First-principles data

* Cs2ThI6 (space group P-3m1), (0001) surface, 6.8 Å film: r2SCAN+D4 conduction band minimum below the vacuum level 2.6 eV
* monoclinic CaO<sub>2</sub> (calcium peroxide) (space group C2/c, monoclinic), (010) slab, 7.1-Å-thick slab: r²SCAN conduction band minimum below the vacuum level 1.2 eV
* trigonal PtSSe (space group P-3m1, trigonal), 2D sheet, 4-layer-thick film: r²SCAN conduction band minimum below the vacuum level 4.3 eV
* NbSe<sub>2</sub>I<sub>2</sub>, 2D sheet: PBEsol conduction band minimum below the vacuum level 4.1 eV
* rhombohedral AgCl (silver chloride) (space group R3m, rhombohedral), (11-20) slab, 8.4-Å-thick slab: WC conduction band minimum below the vacuum level 4.8 eV [experiment: AgCl (Fm-3m): electron affinity = 3 eV]
* delafossite ScAgO<sub>2</sub>(11-20) surface (space group R-3m, rhombohedral), 4.8-Å-thick slab: MGGAC conduction band minimum below the vacuum level 2.2 eV
* trigonal SrMgZn<sub>2</sub>Ge<sub>2</sub>(11-20) surface (space group P-3m1, trigonal), 8.6-Å-thick slab: HSE12s conduction band minimum below the vacuum level 3.2 eV
* CdO (space group P63/m), (0001) surface, 5.6 Å film: r²SCAN conduction band minimum below the vacuum level 4.4 eV
* orthorhombic ordered SnS<sub>0.5</sub>Te<sub>0.5</sub>(010) surface (space group Pmc2<sub>1</sub>, orthorhombic), 13.8-Å-thick slab: PBEsol conduction band minimum below the vacuum level 4.3 eV
* SnO (space group Pca21), sheet, 1 layer: rVV10 conduction band minimum below the vacuum level 2.8 eV [experiment: SnO (P4/nmm): electron affinity = 3.8 eV (printed film about 4 nm thick, UPS)]
* orthorhombic CsRb<sub>2</sub>MgBr<sub>5</sub>(100) surface (space group Immm, orthorhombic), 7.9-Å-thick slab: EV93 conduction band minimum below the vacuum level 2.1 eV
* HfSe3, sheet: TM conduction band minimum below the vacuum level 4.7 eV